Computed values

La2BiO2 [I4/mmm], C substituting for O, 1 in 10; r²SCAN; near-Fermi-level density of states (DOS, window half-width ≈ 0.4 eV): 0.290 states/eV per atom
SrAu₄Zn₆ [#187], V_Zn× (11-fold site), supercell size: 33 atoms; PBEsol; near-Fermi-level density of states (DOS, window half-width ≈ 0.4 eV): 0.348 states/eV per atom
Mg₄Au₃Ga [#123], (110) surface plane, 6.9 Å slab; r2SCAN+SOC; vacuum work function: 4.0 eV
Ba₂TbSbO₆ [#225], (110) surface plane, 6.0 Å slab; HSE06; electron affinity: 2.7 eV
ZrNi₂Ge₃ [#139], Sn_Ge (7-fold site), 1 out of 12; r2SCAN+rVV10; near-Fermi-level density of states (DOS, window half-width ≈ 0.4 eV): 0.376 states/eV per atom
Tl₈Ga [#12]; PET-MAD-S 1.6 (machine-learned potential); atomic volume: 29 Å³ per atom
Cs₂Pt₃Se₄ [#69], P_Se, 1 out of 16; PBEsol; total spin moment ms of the cell: 0.994 Bohr magnetons; largest local spin magnetic moment μ_spin: 0.161 Bohr magnetons
Mn6Ge2P [P-62m], (10-10) surface, 10.9 Å film; HSE06; theoretical bandgap energy: 0.0 eV
Mg₄W₃TeO₁₆ [#5]; BEEF-vdW; CBM effective mass: 1.67 m₀
Ru₃Ni [#187], (112̄0) surface plane, 5.3 Å slab; EV93; near-Fermi-level density of states (DOS, window half-width ≈ 0.2 eV): 1.353 states/eV per atom; spin polarization P close to the Fermi level: -6.11 %; largest local spin magnetic moment μ_spin: 0.843 Bohr magnetons
ZrPt6Ag [P4/mmm]; HISS; near-Fermi-level density of states (DOS, window half-width ≈ 0.4 eV): 0.604 states/eV per atom
ordered InAs₀.₄Sb₀.₆ [#166], (112̄0) surface plane, 4.1 Å slab; r²SCAN; theoretical bandgap energy: 0.0 eV [experiment: bulk InAs0.4Sb0.6 (alloy, F-43m): optical gap = 0.1 eV (298 K, approximate composition of gap minimum; may be raised by Moss-Burstein shift, optical absorption)]